Simulation summary

Crystal; Symmetry; Method; Volume-normalized absorption cross section of a small nanosphere in water (400–700 nm) [μm²/μm³]; Volume-normalized absorption cross section of a small nanosphere in water (700–1350 nm) [μm²/μm³]
SmIrSi3; I4mm; r²SCAN; 11; 4.7
hexagonal La2PtAl3; P63/mmc; r²SCAN; 14; 5.0
Cr2IrC; R3m; r²SCAN; 8.6; 3.0
monoclinic Hf4Ir2In5; P2/m; r²SCAN; 14; 4.4
BaAu5; P6/mmm; r²SCAN; 28; 6.6
SrMg3Si3; Cmcm; r²SCAN; 6.2; 4.8
ScWB3; Cmcm; r²SCAN; 14; 5.0
triclinic Rh2IrZn9; P-1; r²SCAN; 16; 5.5
YPtSn; P-62m; r²SCAN; 12; 3.2
hexagonal LaAgHg; P-6m2; r²SCAN; 27; 4.6
tetragonal YHf2Pd9; P4/mmm; r²SCAN; 6.6; 1.3
hexagonal SrZrZn4; P6/mmm; r²SCAN; 17; 5.6
Y4Rh7As6; Im-3m; r²SCAN; 16; 5.5
Mg5Rh6Ge; Immm; r²SCAN; 21; 7.1
hexagonal BaIr3Ge2; P6/mmm; r²SCAN; 22; 4.1
tetragonal La2BeSb4; P-4m2; r2SCAN+rVV10; 14; 7.3
hexagonal Sc3CoGa3Sn2; P-62m; r²SCAN; 8.8; 3.5
monoclinic Mg5Ni; C2/m; r²SCAN; 9.4; 3.2
orthorhombic Sr6In5Ga; Cmmm; r²SCAN; 29; 6.5
rhombohedral Au4GeP10; R3m; r²SCAN; 7.2; 2.7
orthorhombic Ca2RhPtSn4; Amm2; r²SCAN; 16; 7.5
tetragonal CuAl4; I4/m; r²SCAN; 6.3; 1.2
tetragonal Ag5In2Sn; I4/mmm; r²SCAN; 12; 2.5
RbAlSi; P4/nmm; r²SCAN; 7.8; 3.0
tetragonal CaZn11; I41/amd; r²SCAN; 7.5; 2.5
orthorhombic SrPd2Ga3; Cmcm; r²SCAN; 19; 6.5
orthorhombic SrIrSi; Cmce; r²SCAN; 22; 6.4
MgPd4PtSb; P4/mmm; r²SCAN; 16; 3.9
cubic Au3Sb; Pm-3m; r²SCAN; 14; 4.2
orthorhombic Sc5Pd6Ag; Immm; r²SCAN; 27; 5.8
Ta2Cr3Al; R-3m; r²SCAN; 11; 3.6
tetragonal Pd9InBi2; P4/mmm; r²SCAN; 12; 2.9